DFT results

| Compound | System | Method | Remark | Effective coordination number of Ca | Maximum atomic displacement of Ca relative to its ideal position [angstrom] | Mean Ti–X distance (X = bonded atom) [angstrom] | Shortest Ti–X bond (X = any bonded atom) [angstrom] | Effective coordination number of Ti | Maximum atomic displacement of Ti relative to its ideal position [angstrom] |
|---|---|---|---|---|---|---|---|---|---|
| perovskite CaTiO₃ with 2 Ca replaced by Ba and 2 Ti by Zr in a supercell of 8 formula units | SQS (one configuration), zero-stress relaxation, space group Cc | r²SCAN+rVV10 | not checked against measurements | 7.6 | 0.50 | 1.933 | 1.806 | 5.2 | 0.23 |